Computed values

F_O defect in a-In-Zn-O (In/Zn = 1/1), at an O site originally bonded to Zn at 1.86 Å, Zn at 1.88 Å, In at 2.07 Å by HSE06 (relaxed in HSE06) (remark: a learned potential made the glass; not checked against measurements; one site in one model) -> reaction energy ΔE for V_O (charge 0) + ½F$_{2}$ → filled site (charge +1) with E$_{F}$ at the conduction band minimum (negative if favourable) -3.99 eV, reaction energy ΔE for V_O (charge +2) + ½F$_{2}$ → filled site (charge +1) with E$_{F}$ at the conduction band minimum (negative if favourable) -4.90 eV
non-bridging O bonded to one Hf near the a-HfO$_{2}$/1L MoS$_{2}$ interface, 2.0 Å into the amorphous HfO2 from interface 1 by HSE06+D3(BJ) (remark: one site in one model; shallow levels aren't counted) -> stable charge q (E$_{F}$ at the ML MoS$_{2}$ VBM) 1 e, ground-state defect charge q with ε$_{F}$ at the monolayer MoS$_{2}$ conduction-band minimum -1 e
SiH2 adsorbed on α-quartz SiO2(0001) with 9.7 geminal silanols per nm², coverage 0.70 per nm², intact by RPBE-D3//r2SCAN+rVV10 (remark: the same calculation in r2SCAN+rVV10 missed its lab check) -> E$_{ads}$ (negative for stable adsorption) -0.86 eV
bare C54-phase TiSi$_{2}$(001), surface Ti atom (bonded to 8 Si, and to Cl of the adsorbate; 0.1 Å above the adsorbate-free surface's top heavy atom) beside intact adsorbed HfCl4, coverage 0.64 per nm² by RPBE ΔSCF on r2SCAN+rVV10 geometries (remark: its lab check passed, but had no case like this; the thin slab distorts; the surface is metastable, as it has a lower form; partly dissociated, with a bond stretched by over 18%) -> titanium 2p3/2 core-electron binding energy shift (ΔCEBE) from the same level in the substrate 0.70 eV